compound & system & theory & remark & Hf 4f7/2 binding energy (referenced to the vacuum level of the adsorbate-free surface, calibrated to one measured line) [eV] \\
\hline
hydroxylated monoclinic HfO2(-111), with 2.3 terminal OH and 2.3 bridging OH per nm² & surface Hf atom (bonded to 6 O, and to O of the adsorbate; 1.6 Å below the adsorbate-free surface's top heavy atom; one of 2 alike) beside the adsorbed product of the step O-Ti(OiPr)3* + H2O → O-Ti(OH)(OiPr)2* + iPrOH (earlier: Ti(OiPr)4 binds at O-H and loses OiPr as iPrOH), coverage 0.76 per nm² & r2SCAN ΔSCF on r2SCAN+rVV10 geometries & its lab check passed, but had no case like this; its calibration, in a metal, may not carry over; the product may have lower forms; less sure for a transition metal in a compound & 21.46 \\